With PBEsol, we obtain for HfO2: monoclinic HfO2 with 1 Si and 2 H added, and 1 Hf and 1 O removed, in charge state −2, structure 7ef6f2 an E − E_initial of -2.33 eV. With PBEsol, we obtain for Si: the Si(001) surface with 4 Ge added, structure 80fc6f an E − E_initial of -0.31 eV. With r2SCAN, we obtain for SiO2: α-quartz with 2 O added, structure bc11dd an E − E_initial of -2.69 eV. Calculations on SiC: 4H-SiC with 2 N and 1 Si added, structure 1e1d64 with PBEsol yield an E − E_initial of -4.84 eV. With PBEsol, we obtain for Al2O3: α-Al2O3 with 3 H added, in charge state +1, structure c6c77e an E − E_initial of -1.14 eV. With PBEsol, we obtain for Ge: germanium with 3 O added, structure 6ded58 an E − E_initial of -0.35 eV. Calculations on the (0001) face of ruthenium after addition of 1 copper, 1 oxygen and 1 hydrogen atoms (structure no. 909087) with PBEsol yield an E − E_initial of -2.23 eV. With PBEsol, we obtain for GaN: GaN with 2 Mg added, and 2 Ga and 1 N removed, in charge state −1, structure fe4d40 an E − E_initial of -0.58 eV.